DFT results

Q: What does DFT-LDA give for Ge2PbCl7F (Cm) (same cell size and shape as Ge2SnCl7F)?
A: The harmonic average of the effective mass of holes over crystal directions is 1.450 m_0.

Q: What does r2SCAN+rVV10 give for MgO?
A: The harmonic average of the effective mass of holes over crystal directions is 0.886 m_0.

Task: estimate the r2SCAN+D3(BJ) result for C4H3P3 (Pc).
Answer: harmonic average of the effective mass of holes over crystal directions 1.956 m_0

Q: What does DFT (PBEsol) give for Ruddlesden-Popper TiSr2O4 (uniaxial strain ε = +1.5% along [110]) (remark: doubtful)?
A: The harmonic average of the effective mass of holes over crystal directions is 1.476 m_0.

Task: estimate the optPBE-vdW result for Rb2SeCl4Br2 (I4/mmm).
Answer: harmonic average of the effective mass of holes over crystal directions 1.778 m_0

Task: estimate the mTASK result for CdCa2Te3 (Immm).
Answer: harmonic average of the effective mass of holes over crystal directions 0.434 m_0

Q: What does DFT (r2SCAN) give for ordered PbSe0.8Te0.2 (I4/mmm)?
A: The harmonic average of the effective mass of holes over crystal directions is 0.163 m_0.

Q: What does DFT (PBEsol) give for Nb9AsO25 (P4/n) (uniaxial strain ε = +3% along [110])?
A: The harmonic average of the effective mass of holes over crystal directions is 3.349 m_0, the strain energy is 7.549 meV/atom and the uniaxial stress σ (positive in tension) is 5.918 GPa.

Task: estimate the DFT (r2SCAN) result for SnMgCl6 (R-3).
Answer: harmonic average of the effective mass of holes over crystal directions 1.089 m_0, isotropic shear modulus μ (Hill approximation) 21.15 GPa, isotropic Young's modulus in the Voigt–Reuss–Hill (VRH) scheme 51.33 GPa, elastic modulus C11 50.72 GPa and elastic modulus C12 9.93 GPa

Task: estimate the rVV10 result for C6H2F4O2 (P2_1/c) (ε_biax = +3% in the (010) plane) (remark: doubtful).
Answer: harmonic average of the effective mass of holes over crystal directions 7.499 m_0

Q: What does DFT (PBEsol) give for BaRbAs (P-62m) (remark: doubtful: the gap is so narrow that the bands may be inverted)?
A: The harmonic average of the effective mass of holes over crystal directions is 0.202 m_0.

Q: What does DFT (r2SCAN) give for Cu6TaVTe8 (P-4m2)?
A: The harmonic average of the effective mass of holes over crystal directions is 0.429 m_0.

Task: estimate the DFT (PBEsol) result for NbBi2KO6 (C2/m).
Answer: harmonic average of the effective mass of holes over crystal directions 1.931 m_0

Task: estimate the DFT (PBEsol) result for ordered Sn0.25Si0.75O2 (Immm) (uniaxial strain ε = -2.25% along [100]).
Answer: harmonic average of the effective mass of holes over crystal directions 1.358 m_0, strain energy 7.607 meV/atom and uniaxial stress σ (positive in tension) -12.07 GPa

Q: What does DFT (r2SCAN) give for Ge3Si (C2/m) (+1% uniaxial strain along [100])?
A: The harmonic average of the effective mass of holes over crystal directions is 0.107 m_0.

Task: estimate the GAM result for C8H7BrO2 (P-1) (under 6 GPa) (remark: doubtful).
Answer: harmonic average of the effective mass of holes over crystal directions 2.104 m_0